When interstitial H in amorphous In-Ga-Zn oxide (In:Ga:Zn = 2:1:1) (171-atom sample no. 3) is calculated with r²SCAN + transition-state theory (remark: a learned potential made the glass; the activation energy is too high, to judge by measurements), the activation energy of the defect's diffusivity (charge +1, 100 to 400 °C) is 1.20 eV and the log10 of the diffusivity's Arrhenius prefactor in cm²/s (charge +1, 100 to 400 °C) is -1.2.
When H interstitial in amorphous SnO<sub>2</sub> (realization no. 3 of the 156-atom cell) is calculated with HISS + transition-state theory with r²SCAN prefactors (remark: a learned potential made the glass; the activation energy is too high, to judge by measurements on In-Ga-Zn oxides), the activation energy of the defect's diffusivity (charge +1, 100 to 400 °C) is 1.18 eV and the log10 of the diffusivity's Arrhenius prefactor in cm²/s (charge +1, 100 to 400 °C) is -2.7.
When H at an interstitial site in amorphous In-Si-Zn oxide (In:Si:Zn = 3:1:2 at. ratio) (averaged across samples) is calculated with DD-PBE0 + transition-state theory with r²SCAN prefactors (remark: a learned potential made the glass; the activation energy is too high, to judge by measurements on In-Ga-Zn oxides), the activation energy of the defect's diffusivity (charge +1, 100 to 400 °C) is 1.18 eV.
We ran DD-PBE0 + transition-state theory with r²SCAN prefactors on H at an interstitial site in amorphous In-W-Zn oxide (In:W:Zn = 3:1:2 at. ratio) (realization no. 4 of the 155-atom cell) (remark: a learned potential made the glass; the activation energy is too high, to judge by measurements on In-Ga-Zn oxides) and found that its activation energy of the defect's diffusivity (charge +1, 100 to 400 °C) is 1.49 eV and its log10 of the diffusivity's Arrhenius prefactor in cm²/s (charge +1, 100 to 400 °C) is -2.3.